First-principles data

Al6Cu4NiRu (space group P4mm), neutral Al vacancy (V_{Al}) (site 6 of 6), vs. pure elements, 48 atoms/cell
functional: PET-OMat-S (machine-learned potential)
ΔE_f: 3.3 eV

La2PtAl3 (space group R-3m), neutral La vacancy, 24-atom cell, from the pure elements
functional: r2SCAN+SOC
ΔE_f: 2.4 eV

SnMnNa2Se4 (space group P-4), neutral antisite Na on the Mn sublattice (Na_{Mn}), vs. pure elements, 32 atoms/cell
functional: DFT-HSE06
remark: doubtful: it includes the strain energy of another functional's geometry
ΔE_f: 1.3 eV

Mo2WTi3B4 (space group Amm2), neutral antisite Mo on the Ti sublattice (Mo_{Ti}) (12-fold site), vs. pure elements, 30 atoms/cell
functional: DFT-r2SCAN
ΔE_f: 0.6 eV

AgAu3Cs4 (space group Pmm2), neutral Cs vacancy (V_{Cs}) (next to 7 Au), vs. pure elements, 32 atoms/cell
functional: DFT-PBEsol
ΔE_f: 1.6 eV

Ga2Ag3Sr (space group P-1), neutral interstitial C (C_{i}), vs. pure elements, 24 atoms/cell
functional: DFT-PBEsol
ΔE_f: 2.9 eV

SnGe3Si6 (space group I-4m2), neutral Ge interstitial, 30-atom cell, from the pure elements
functional: DFT (LDA)
remark: doubtful: it includes the strain energy of another functional's geometry
ΔE_f: 2.9 eV

Ir2Hf2La (space group I4/mmm), neutral interstitial La (La_{i}), vs. pure elements, 25 atoms/cell
functional: DFT-r2SCAN
ΔE_f: 3.0 eV

Al2Ga3In3P8 (space group Pmm2), neutral antisite Al on the In sublattice (Al_{In}) (site 2 of 2), vs. pure elements, 64 atoms/cell
functional: AM05
remark: doubtful: it includes the strain energy of another functional's geometry
ΔE_f: -0.7 eV

manganese(II,III) oxide (space group I41/a), neutral Mn vacancy (V_{Mn}) (site 2 of 2), 28-atom simulation cell, O-rich chemical potentials
functional: DFT-PBEsol
ΔE_f: -2.5 eV

GaIn7Se6S2 (space group P1), neutral antisite Ga on the In sublattice (Ga_{In}) (site 6 of 7), vs. pure elements, 32 atoms/cell
functional: r2SCAN+rVV10
remark: doubtful: it includes the strain energy of another functional's geometry
ΔE_f: 0.1 eV

ZrBi2CaO6 (space group R3), neutral O vacancy (V_{O}) (2-fold site), vs. pure elements, 30 atoms/cell
functional: DFT-r2SCAN
ΔE_f: 4.7 eV

AuLaAs (space group P3m1), neutral La vacancy (V_{La}), vs. pure elements, 27 atoms/cell
functional: vdW-DF-C09
remark: doubtful: it includes the strain energy of another functional's geometry
ΔE_f: 3.8 eV

AlGa6YN8 (space group P-42m), neutral antisite Al on the Ga sublattice (Al_{Ga}) (site 2 of 3), vs. pure elements, 32 atoms/cell
functional: DFT-r2SCAN
ΔE_f: -1.9 eV

In2Ni4Ir2C (space group P4/mmm), neutral C vacancy (V_{C}), vs. pure elements, 36 atoms/cell
functional: PET-OMAD-S (machine-learned potential)
ΔE_f: 0.4 eV

Al6Pd4Ca (space group P-6m2), neutral interstitial Pd (Pd_{i}), vs. pure elements, 33 atoms/cell
functional: r2SCAN+rVV10
remark: doubtful: it includes the strain energy of another functional's geometry
ΔE_f: 0.4 eV